Calculated properties

[HSE06 on r²SCAN+rVV10 geometries] 180° domain wall on (100) in polar orthorhombic (Pca21) ZrO₂, model with retained tetragonal pattern and half-cell polar-layer offset, +1% biaxial strain perpendicular to the polarization axis (remark: not checked against measurements): wall energy = 216.2 mJ/m²
[r²SCAN+rVV10] 180° domain wall on (010) in polar orthorhombic (Pca21) HfO₂, Pbca-like wall (tetragonal pattern reversed, polar layers in register), -2% biaxial strain across the polar axis (remark: not checked against measurements): wall energy = -78.8 mJ/m², activation energy for concerted one-step motion of the full wall with oxygen crossing the cation plane = 214.7 mJ/m², field that removes the barrier for the whole wall to move at 0 K (with oxygen crossing the cation plane) = 15 MV/cm, polarization step across the DW, with oxygen crossing the cation plane = 133.8 μC/cm², expansion across the domain wall = -4 pm
[r²SCAN] 180° domain wall on (010) in polar orthorhombic (Pca21) Hf₀.₅Zr₀.₅O₂, with the tetragonal pattern reversed and the polar layers in register, which is locally Pbca, cations ordered in planes that alternate along c, at -1% biaxial strain across the polar axis (remark: not checked against measurements): wall energy = -40.4 mJ/m², activation energy for concerted one-step motion of the full wall with oxygen crossing the cation plane = 203.9 mJ/m², polarization step across the DW, with oxygen crossing the cation plane = 135.1 μC/cm²